DFT results

NiIr2O6 [P42/mnm, #136], gap: HSE06, wavelength: 193, period: 100, width: 30, height: 150 by r2SCAN, with independent particles → refractive index n of the film at 193 nm 2.11, film k at 193 nm 1.25
RbBa4Zr4N8F [I4/mmm, #139], gap: G0W0, wavelength: 193, period: 100, width: 30, height: 150 by r2SCAN with the gap of G0W0@r2SCAN, with independent particles → refractive index n of the film at 193 nm 2.34, film k at 193 nm 1.22
Ni2FeS2 [C2, #5], gap: HSE06, wavelength: 193, period: 100, width: 30, height: 150 by r2SCAN, with independent particles → refractive index n of the film at 193 nm 2.12, film k at 193 nm 1.51
BiPdSbO6 [P312, #149], gap: HSE06, wavelength: 193, period: 100, width: 30, height: 150 by r2SCAN with the gap of HSE06, with independent particles → refractive index n of the film at 193 nm 2.02, film k at 193 nm 1.39
Mg2Hg2Te3I2 [I-4m2], gap: HSE06, wavelength: 193, period: 100, width: 30, height: 150 by r2SCAN with the gap of HSE06, with independent particles → refractive index n of the film at 193 nm 2.26, film k at 193 nm 1.68
FePdSe [P4/nmm, #129], gap: HSE06, wavelength: 193, period: 100, width: 30, height: 150 by r2SCAN, with independent particles → refractive index n of the film at 193 nm 1.66, film k at 193 nm 1.29
Re2AgB3 [P-3m1, #164], gap: HSE06, wavelength: 193, period: 100, width: 30, height: 150 by r2SCAN+rVV10, with independent particles → refractive index n of the film at 193 nm 2.02, film k at 193 nm 2.14
TaSb3O8 [P-1, #2], gap: G0W0, wavelength: 193, period: 100, width: 30, height: 150 by r2SCAN+rVV10 with the gap of G0W0@r2SCAN, with independent particles → refractive index n of the film at 193 nm 2.80, film k at 193 nm 1.03
BaBiO2Br [Pnma, #62], gap: HSE06, wavelength: 193, period: 100, width: 30, height: 150 by r2SCAN+rVV10 with the gap of HSE06, with independent particles → refractive index n of the film at 193 nm 2.42, film k at 193 nm 1.24
α-dibasic lead sulfate, gap: HSE06, wavelength: 193, period: 100, width: 30, height: 150 by r2SCAN with the gap of HSE06, with independent particles → refractive index n of the film at 193 nm 2.30, film k at 193 nm 0.96
Ta5Se8 [P63/mmc, #194], gap: HSE06, wavelength: 193, period: 100, width: 30, height: 150 by r2SCAN+rVV10, with independent particles → refractive index n of the film at 193 nm 2.29, film k at 193 nm 2.13
lead scandium antimonate [Pa-3, #205], gap: G0W0, wavelength: 193, period: 100, width: 30, height: 150 by r2SCAN with the gap of G0W0@r2SCAN, with independent particles → refractive index n of the film at 193 nm 2.97, film k at 193 nm 1.33
Na2PdS2 [Cmc21], gap: HSE06, wavelength: 193, period: 100, width: 30, height: 150 by PBEsol with the gap of HSE06, with independent particles → refractive index n of the film at 193 nm 1.95, film k at 193 nm 1.53
SrCa6Pd3O12 [C2, #5], gap: own, wavelength: 193, period: 100, width: 30, height: 150 by r2SCAN, with independent particles → refractive index n of the film at 193 nm 1.45, film k at 193 nm 0.74
Ni2AlB2 [Cmmm, #65], gap: HSE06, wavelength: 193, period: 100, width: 30, height: 150 by r2SCAN, with independent particles → refractive index n of the film at 193 nm 2.30, film k at 193 nm 2.15
Li3Se4 [C2/m], gap: HSE06, wavelength: 193, period: 100, width: 30, height: 150 by r2SCAN+D4 with the gap of HSE06, with independent particles → refractive index n of the film at 193 nm 2.26, film k at 193 nm 1.06